DFT results

A C atom (bonded to 3 H and N; C-N 1.42 Å; one of 2 alike) of intact adsorbed HfCp(NMe2)3 on Ru(0001), with a quarter layer of O in hcp hollows (2×2) (coverage 0.99 per nm²) was studied in RPBE ΔSCF on r2SCAN+rVV10 geometries (remark: its lab check passed, but had no case like this), where its binding energy of the C 1s photoemission line (zero at the Fermi level, calibrated using one measured line) equals 285.00 eV.
The F–vacancy pair moving on the O sublattice in theta-Al2O3 (space group C2/m, #12) (path: the lowest for long-range travel along one line, charge +3) was studied in DFT (r2SCAN) (remark: the pair may not be bound; not checked against measurements), where its diffusion barrier equals 1.82 eV.
the reaction SiCl3N(CH3)2* → SiCl2N(CH3)2* + Cl* on Si-terminated PtSi(011) (axes b < a < c) was studied in RPBE//rev-vdW-DF2 (remark: not checked against measurements), where its reaction energy with each species adsorbed separately equals -1.52 eV.
an isolated pair of neutral Sc and Ba atoms (lowest electronic state found, spin-unrestricted) was studied in scalar-relativistic MP2 (remark: less sure, as one determinant describes the pair poorly; unlike r2SCAN's), where its net number of unpaired electrons at 2.4 Å equals 1.